r2SCAN+rVV10 predicts that an ultrathin sheet of Ni3GaTe2 (two layers, turned 180°, Te over Ga) has a density of states within about 0.2 eV of the Fermi level of 0.587 states/eV per atom and a binding energy of the two layers of 0.445 J/m². HSE06 predicts that LiPdCu6 in P4/mmm (1 + 1 superlattice) has a computed band gap of 0.00 eV. HSE06 predicts that Ti3NbCu2 in P4/mmm has a density of states within about 0.4 eV of the Fermi level of 1.013 states/eV per atom. LDA gives Sc2Ag2Cu2InGa in P-4m2, No. 115 (1 + 1 superlattice) a volume of 15.9 Å³ per atom. rev-vdW-DF2 gives Cu2Al3 in P-3m1, No. 164 a density of states within about 0.4 eV of the Fermi level of 0.261 states/eV per atom. LDA predicts that MgIrRuCoC in Pmmm (1 + 1 superlattice) has a volume of 11.9 Å³ per atom. vdW-DF2 predicts that Ti2W4MnCo in P21/m, No. 11 (2 + 2 superlattice) (remark: doubtful: it includes the strain energy of another functional's geometry) has a formation energy of -0.03 eV per atom. SCAN gives Ta5Ru in C2/m, No. 12 a density of states within about 0.4 eV of the Fermi level of 0.722 states/eV per atom. PBEsol gives SmInSe2 in R-3m, No. 166 a net magnetic moment of 1.35 μB per atom. PBEsol predicts that ordered Sn0.5Ge0.5O2 in I-4m2, No. 119 (1 + 1 superlattice) has a static dielectric constant of 13.9. PBEsol gives HfSb2 (hafnium diantimonide) in P4/nmm, No. 129 a density of states within about 0.4 eV of the Fermi level of 0.353 states/eV per atom, a shear modulus (Hill average) of 40.76 GPa, a Young's modulus (Hill average) of 107.2 GPa, an elastic constant C11 of 139.3 GPa, an elastic constant C13 of 49.60 GPa and an elastic constant C33 of 193.7 GPa. vdW-DF-cx gives V2IrRh in Cmmm, No. 65 (2 + 2 superlattice) (remark: doubtful: it includes the strain energy of another functional's geometry) a formation energy of -0.47 eV per atom. PET-OMAD-S (machine-learned potential) predicts that Ca4Pt4AlCd in Pmmm, No. 47 (1 + 1 superlattice) has a formation energy of -0.85 eV per atom. PBEsol gives Ti2Mn in I4/mmm, No. 139 a volume of 14.0 Å³ per atom. RPA@PBEsol gives Co2NiAl in Fm-3m (remark: doubtful: it includes the strain energy of another functional's geometry) a formation energy of -0.15 eV per atom. rSCAN predicts that BaAu2Ga2 in P4/nmm has a reflectance at 589 nm of 66.91 %, a refractive index at 589 nm of 2.080, an extinction coefficient at 589 nm of 3.957, a refractive index at 193 nm of 1.145 and an extinction coefficient at 193 nm of 1.902.